According to SevenNet-l3i5 (machine-learned potential), LaLuAl2O6 (space group No. 225) has a bulk modulus B of 200 GPa.

According to PET-OMat-S (machine-learned potential), Zr4AlN3 (space group No. 194) has a bulk modulus B of 171 GPa.

According to PET-MAD-S 1.6 (machine-learned potential), TiSiC2 (space group No. 156) has a bulk modulus B of 183 GPa.

At the PET-MAD-S 1.6 (machine-learned potential) level, Nb5MoC3B3 (space group No. 156) shows a bulk modulus B of 302 GPa.

According to PET-OMat-S (machine-learned potential), Al3As3N8 (space group Pm) has a bulk modulus B of 122 GPa.

According to MACE-MPA-0+D3(BJ) (machine-learned potential), La2ZnSiO6 (space group No. 123) has a bulk modulus B of 185 GPa.

According to DFT-LDA, rhombohedral Sb (space group R-3m) (started as R-3m) has a bulk modulus B of 48 GPa. As measured, it has a bulk modulus of 42 GPa (trigonal).

According to DFT (r2SCAN), Sr6N2BiSb (space group Fm-3m) has a bulk modulus B of 49 GPa.

At the MACE-MPA-0 (machine-learned potential) level, InGaO3 (space group R3c) (on the lattice of BiGaO3) shows a bulk modulus B of 74 GPa.

According to DFT (PBEsol), Ge3Si11 (space group No. 160) has a bulk modulus B of 85 GPa.

At the DFT (PBEsol) level, Mg3CuO4 (space group No. 221) shows a bulk modulus B of 171 GPa.

At the MACE-MPA-0 (machine-learned potential) level, Li2LaGa (space group Fm-3m) shows a bulk modulus B of 52 GPa.

According to PET-OMat-S (machine-learned potential), GeO2 (space group Pa-3) (on the lattice of RuO2) has a bulk modulus B of 161 GPa. Experiment gives unstrained GeO2 (rutile, P42/mnm) a bulk modulus of 265 GPa (single crystal, isothermal, K' assumed 4, diamond anvil cell XRD).

At the vdW-DF2 level, Ga2CS (space group No. 160) shows a bulk modulus B of 60 GPa.

At the PET-OMat-S (machine-learned potential) level, cubic PbZrO3 (space group Pm-3m) shows a bulk modulus B of 155 GPa. In experiments on PbZrO3 (orthorhombic perovskite, Pbam), the bulk modulus is 154 GPa.

According to MACE-MPA-0 (machine-learned potential), Ti3MoAl8 (space group No. 38) has a bulk modulus B of 131 GPa.